Within optB88-vdW//rev-vdW-DF2, the reaction Co(CH3N(CH2)CH2CH2N(CH3)CH3)* → Co* + CH3N(CH2)CH2CH2N(CH3)CH3* on Si-terminated CoSi2(111) (remark: this method puts whole depositions too far uphill) is found to have a reaction energy (each species adsorbed separately) of 0.35 eV.
Within r²SCAN, slip by 1/6[-1-12] on (111) in ZrC in Fm-3m is found to have a slip vector length of 1.924 Å.
the aqueous equilibrium [Ga(C2HO4)(H2O)5]²⁺ ⇌ [Ga(C2O4)(H2O)4]⁺ + H2O + H⁺ (ligand, in any protonation state: oxalate) was studied in PBE0-D3(BJ)/SMD//B3LYP-D4 with no outer waters and a literature proton hydration energy (remark: the same calculation in ωB97M-V/SMD missed its lab check; the method's mean absolute error on like measurements is 4.1 log units), where its pKa at 25 °C equals -6.7.
Within r2SCAN+rVV10, H2 adsorbed on TiN(111), with a full layer of NH in the places of the next N (coverage 1.08 per nm², intact) (remark: an idealized termination) is found to have a net Bader charge on the adsorbate of -0.01 e and a work function change on adsorption of 0.01 eV.
Within PBEsol on r2SCAN+rVV10 geometries, a shorted PbZr0.5Ti0.5O3-based FeCAP (P4mm phase, (001) orientation) with Cu(001) electrodes (17 cation planes thick, ending in (Zr,Ti)O2, ordered alloy, fcc Cu strained to fit the film, abrupt single-domain model) (remark: the same calculation in HSE06 missed its lab check; a band edge may be pinned at the Fermi level) is found to have an electron barrier (interface that the polarization points away from) of 1.17 eV, an electron barrier (interface that the polarization points toward) of 0.15 eV, a hole barrier (interface that the polarization points away from) of 1.24 eV and a hole barrier (interface that the polarization points toward) of 2.25 eV.
Li solute in AlNi in Pm-3m, cubic (rich limits set by the pure elements or spontaneous vacancies, ignoring other compounds) was studied in RPBE on r2SCAN geometries (remark: the same calculation in r2SCAN missed its lab check; this route is in doubt), where its equilibrium activation energy of diffusion by Ni vacancies, from its most stable site (Ni-rich) equals 4.70 eV, its equilibrium activation energy of diffusion by Al vacancies, from its most stable site (Ni-rich) equals 2.61 eV, its equilibrium activation energy of diffusion by Ni vacancies, from its most stable site (Al-rich) equals 2.41 eV and its equilibrium activation energy of diffusion by Al vacancies, from its most stable site (Al-rich) equals 4.48 eV.
The reaction OH(surface) + HF(g) → F(surface) + H2O(g) on hydroxylated monoclinic HfO2(-111), with 2.3 terminal OH and 2.3 bridging OH per nm², after replacing 4.6 OH per nm² by F (1.31 nm² cell) was studied in r2SCAN+rVV10 (remark: not checked against measurements), where its mean reaction energy (from zero up to this coverage) equals -0.44 eV and its mean reaction energy (from 3.1 per nm² up to this coverage) equals -0.36 eV.
CH3CNCH3 on Cu(111) was studied in rev-vdW-DF2, where its net Bader charge on the adsorbate equals -0.32 e, its work function change on adsorption (one adsorbate per 0.9 nm²) equals -1.04 eV and its highest harmonic wavenumber of the adsorbate equals 3036 cm-1.
HNEtMe adsorbed on fluorinated α-Al2O3(0001), with 15.3 bridging F per nm² (coverage 0.73 per nm², intact) was studied in r2SCAN+rVV10, where its deformation energy of the surface equals 0.03 eV, its deformation energy of the adsorbate equals 0.00 eV, its interaction energy of the deformed adsorbate and surface equals -0.42 eV and its nonlocal dispersion term of the adsorption energy equals -0.25 eV.
single Ta adatom on a free-standing pristine GaSe monolayer was studied in r2SCAN+rVV10 (remark: not checked against measurements; the highest hop lies on one face, not in the crossing; a lower state that displaces an atom of the sheet isn't counted), where its barrier to pass through the sheet from its deepest site equals 3.22 eV.
WF6 on the (0001) face of β-Si3N4 with surface densities of 6.0 nm⁻² F and 6.0 nm⁻² NH (coverage 0.67 per nm², intact) was studied in HSE06-D3//r2SCAN+rVV10 (remark: not checked against measurements), where its adsorption energy (negative if bound) equals -0.41 eV.
Sn_Ga at the (111) CTB in AsGa in F-43m, cubic (a rotation twin, charge +1) was studied in PBEsol on rescaled r2SCAN geometries (VASP) (remark: not checked against measurements; uncertain by about 0.005 eV from the potential step across the fault), where its segregation energy (on the site nearest the fault plane, negative if bound, from the side of the polar fault on which the guest's energy is lower) equals -0.028 eV.
Within B3LYP-D4/C-PCM, the aqueous cleavage of the Si-H bond of SiH2F-H by OH⁻ (3 further explicit waters, etchant at 1 mol/L, associative path) (remark: this method missed its lab check) is found to have a Gibbs energy rise at 25 °C (between the two points that set ωB97M-V's barrier) of 56.8 kJ/mol.
Within r2SCAN+rVV10, the removal of one surface atom as AlH3(g) on initially bare Al(111), after adsorbing 14.5 H per nm² (0.83 nm² cell) (remark: not checked against measurements; a rebuilt layer, which a real surface needn't reach; an upper bound) is found to have a removal energy (at the easiest site found, with any ligands taken from the surface) of 1.42 eV.
the gas-phase dissociative electron attachment e⁻ + Pt(PF3)3 → Pt(PF3)2 + PF3⁻ was studied in PBE0-D3(BJ)//ωB97X-D3(BJ) (remark: not checked against measurements), where its thermochemical threshold energy at 0 K equals 1.66 eV.
the gas-phase ion-pair formation e⁻ + GeH2(NCMe) → GeH(NCMe)⁺ + H⁻ + e⁻ (NCMe: acetonitrile) was studied in ωB97M-V//ωB97X-D3(BJ) (remark: not checked against measurements), where its thermochemical threshold energy at 0 K equals 8.18 eV.